Computed values

Within r²SCAN-D4//ωB97X-D3(BJ), the gas-phase reaction SiCl(CH3)3 + Si(NH2)4 → Si(CH3)3(NH2) + SiCl(NH2)3 (second reactant: a molecular model of an amino group; surface modeled: silicon nitride) (remark: not checked against measurements) is found to have a H(products) − H(reactants) at 298 K of 15.5 kJ mol⁻¹.
Within r²SCAN+rVV10, the 180° domain wall on (10-10) in wurtzite AlN (the zigzag inversion boundary IDB*, at +4% biaxial strain across the polar axis) (remark: this method missed its lab check) is found to have an expansion perpendicular to the domain wall of 4 pm.
Within r²SCAN-D4/SMD//B3LYP-D4 with no outer waters, the complexation of aqueous Ti(OH)4(H2O)2 by C6H9N3O2 to form Ti(C6H8N3O2)(OH)3 plus 3 H2O (ligand, in any protonation state: L-histidinate) (remark: not checked against measurements, and ωB97M-V/SMD's mean absolute error on binding constants is 8.1 log units) is found to have a logarithmic equilibrium constant log K at 25 °C of 11.2.
An In atom (bonded to 6 O; 3.17 Å from the defect) at interstitial H (charge -1; as a hydroxyl; nearest metals In at 2.6 Å, Zn at 2.6 Å, In at 2.7 Å, In at 2.8 Å and Zn at 2.9 Å) in amorphous multicomponent oxide with In, Ga and Zn cations in a mole ratio of 10:1:1 was studied in r2SCAN (remark: not checked against measurements; a learned potential made the glass; it may ionize in a larger cell; metals trap two of the electrons, and in HSE06 such forms are almost never as stable as charge +1; without the cell's charged background, about 0.2 eV higher per unit of positive charge; with the core hole its sign may differ), where its In 1s XPS binding energy shift (initial-state approximation) referenced to the mean of all In sites in the defect-free film equals -0.58 eV and its initial-state chemical shift of the In 1s XPS binding energy from the same atom's defect-free value equals -0.35 eV.
Within PBEsol on HSE06 geometries, the H_i–F_O complex in ordered Hf0.5Zr0.5O2 (Pc) (polar orthorhombic phase, Hf and Zr in alternate (001) planes, charge +1, spin 1/2, on the O site with 1 Hf and 2 Zr at a mean 2.11 Å, about C1 symmetry, nucleus: Hf with 7 O at 2.05 to 2.24 Å, 3.4 Å from the atom with the most spin) (remark: hardly checked against measurements for such a metal; this charge is never the stable one; the isotropic part lacks core polarization) is found to have a ¹⁷⁷Hf isotropic hyperfine parameter a_iso of 23.7 MHz and a ¹⁷⁷Hf anisotropic hyperfine parameter b (A∥ = a + 2b) of -0.96 MHz.
Within PBEsol, Al-doped anatase TiO2 with 2 Al substituting for Ti and 1 oxygen vacancy per 8 formula units (lowest arrangement found, (001) film at -2% biaxial strain, space group P-1, the ideal anatase cell's axes a ≤ b) (remark: not checked against measurements; the anatase cell is partly reconstructed; functionals give different forms of the anatase cell; its symmetry isn't settled) is found to have a unit-cell edge length a of 3.359 Å, a b of 3.573 Å, a lattice constant c of 10.383 Å, a volume per formula unit of 30.32 Å3 and a maximum lattice angle deviation from 90° of 12.6 degrees.
A C atom (in C2H5Zn; bonded to 3 H and C) of the adsorbed product of the step O-SiMe3* + ZnEt2 → O-ZnEt* + SiMe3Et (earlier: SiMe3(NMe2) binds at O-H and loses NMe2 as HNMe2) on (101) face of alpha-cristobalite SiO2 carrying 4.9 hydroxyls per square nanometre as single silanols (coverage 0.61 per nm²) was studied in r²SCAN ΔSCF on r²SCAN+rVV10 geometries (remark: not checked against measurements; the product may have lower forms), where its core-level C 1s binding-energy shift (relative to C bonded to 3 H and C in gaseous ZnEt2) equals -0.23 eV, its initial-state part of the C 1s shift (relative to C bonded to 3 H and C in gaseous ZnEt2) equals 0.48 eV and its final-state (screening) part of the C 1s shift (relative to C bonded to 3 H and C in gaseous ZnEt2) equals -0.71 eV.
the gas-phase reaction GaMe2(dmp) → GaMe2 + dmp (dmp: 3-dimethylaminopropyl) was studied in a collision-limit estimate on ωB97M(2)//PBE0-D3(BJ) (remark: not checked against measurements), where its upper bound on log10(k∞/s⁻¹) at 200 °C equals -21.4, its upper bound on log10(k∞/s⁻¹) at 300 °C equals -14.0 and its upper bound on log10(k∞/s⁻¹) at 400 °C equals -8.8.
TiF4 on an a-Al2O3 surface with an OH density of 7.2 nm⁻² (coverage 0.90 per nm², intact) was studied in r²SCAN+rVV10 (remark: partly dissociated, with a bond stretched by over 18%; one small patch, and a learned potential made the glass; the surface is metastable, as it has a lower form; a bond of the surface opens), where its d_min(Ti_ads-O_surf) equals 2.22 Å, its d_min(F_ads-Al_surf) equals 1.79 Å and its largest Δd(Ti-F) on adsorption equals 0.344 Å.
Within HSE06 on r²SCAN geometries, a Zn atom (bonded to 4 O; 3.78 Å from the defect) at an O vacancy holding one H (charge -1; as H on metal; the missing O was bonded to 2 In and 2 Zn; nearest metals Zn at 1.9 Å, In at 2.1 Å, In at 2.1 Å, Zn at 2.5 Å and In at 3.2 Å) in amorphous In-Ga-Zn oxide (In:Ga:Zn = 5:1:6) (remark: such values missed their lab check; a learned potential made the glass; it may ionize in a larger cell; metals trap two of the electrons, and in HSE06 such forms are almost never as stable as charge +1) is found to have a ⁶⁷Zn NMR quadrupolar coupling parameter C_Q of 23.2 MHz.
The reaction O-H* + HfCp(NMe2)3 → O-Hf(C5H5)(NMe2)2* + HNMe2 (HfCp(NMe2)3 = (cyclopentadienyl)tris(dimethylamido)hafnium) at a full inhibitor layer of acetic acid (bound by AcOH + OH* → C2H3O2* + H2O; 6.7 per nm²), less one molecule per cell, on amorphous HfO2 with 6.7 OH per nm² (1.19 nm² cell, gas at 10 Pa) was studied in transition-state theory on HSE06-D3(BJ)//r²SCAN+rVV10 (remark: not checked against measurements; a surface atom is drawn up, over an unknown barrier; from a constrained structure, not a true saddle; one patch of a glass that a learned potential made; the top may be a constrained point on the way into the layer; with estimated vibrations), where its Arrhenius activation energy at 250 °C, relative to the adsorbed state equals 2.69 eV, its log10 of the forward rate constant from the adsorbed state (s⁻¹) at 250 °C equals -17.8 and its log10 of the reaction probability at 250 °C equals -30.1.
Within r2SCAN, Fe_Si in nickel silicide NiSi (Pnma) (rich limits set by the pure elements or spontaneous vacancies, ignoring other compounds) (remark: not checked against measurements) is found to have a Fe impurity formation energy in the Ni-rich limit, referenced to bulk Fe of 0.60 eV and a Fe impurity formation energy in the Si-rich limit, referenced to bulk Fe of 1.54 eV.
Within PBEsol, Zr-doped wurtzite Al0.75Sc0.25N with Zr on 12.5% of cation sites and charge-compensating vacancies on 4.17% of cation sites (stress-free, one quasi-random Al28Sc12Zr6N48 cell) (remark: not checked against measurements) is found to have a unit-cell edge length a of 3.344 Å and a c of 4.811 Å.
Within RPBE on r²SCAN geometries, Ru-for-Ta substitution in amorphous Ir45Ta55 (mean over sites) (remark: the same calculation in r2SCAN missed its lab check; a learned potential made the glass; only 2 sites gave a value; sites were chosen for an easy hop of the host's atom) is found to have a vacancy-assisted diffusion activation energy measured from the Ta self-diffusion value (difference of migration barriers, less the binding to the vacancy) of 0.97 eV.
HI on Cu(111) was studied in optB88-vdW//rev-vdW-DF2 (remark: the same calculation in rev-vdW-DF2 missed its lab check on binding energies), where its adsorption Gibbs free energy ΔG_ads(T, p) at T = 200 °C and p = 10 Pa, harmonic approximation equals 0.63 eV, its adsorption Gibbs free energy ΔG_ads(T, p) at T = 300 °C and p = 10 Pa, harmonic approximation equals 0.83 eV and its adsorption Gibbs free energy ΔG_ads(T, p) at T = 400 °C and p = 10 Pa, harmonic approximation equals 1.02 eV.
the gas-phase abstraction TiCpCl3 + SiH3 → TiCpCl2 + SiH3Cl was studied in ωB97X-D3(BJ), where its ΔS_r(T = 298 K, P = 1 bar) equals 4.4 J/(mol K) and its vibrational zero-point term in Δ_rH equals 7.0 kJ mol⁻¹.